Simulation summary

Rb₂SnH₆ in Fm3̄m was studied in DFT-r2SCAN, where its formation energy per atom equals -0.07 eV/atom.
Al4SnO8 in C2/m was studied in DFT-HSE06, where its calculated energy gap equals 5.46 eV.
Within DFT-HSE06, Ba₄Li₃AgP₄ in Imm2 is found to have a Li–neighbour distance averaged over the 3 closest atoms of 2.590 Å.
Within PET-OMAD-S (machine-learned potential), ZrIn₂Ga in P4/mmm is found to have a volume of 20.1 Å³/atom.
B₂NP in P4̄m2 was studied in DFT-HSE06, where its calculated smallest valence-to-conduction band gap at the same k-point equals 2.241 eV.
K₂TlVSe₄ in I4̄2m (at p = 0.5 GPa) was studied in DFT-PBEsol, where its calculated energy gap equals 1.16 eV.
Within DFT-r2SCAN, Ti₃Ru in Immm (same cell size and shape as Zr₃Ru) is found to have a calculated energy gap of 0.00 eV.
Within DFT-PBEsol, CdZn₃SeTe₃ in Pmm2 (same cell size and shape as MgZn₃SeTe₃) (remark: doubtful) is found to have a static dielectric constant ε0 of 11.4.